First-principles data

According to HSE06, the lanthanum-tungsten pair (La(Hf)–W(Hf)) in ordered Hf0.5Zr0.5O2 (Pc) (ordered alloy, lowest-energy configuration for each charge state) (remark: it may have changed its form; not checked against measurements) has a ΔEf (q = +1, EF = E_VBM) at a hydrostatic volume change ΔV/V0 = +1.5% of -226 meV and a ΔE_form (+2% biaxial strain, (001) plane, q = +1, EF at VBM) of -623 meV.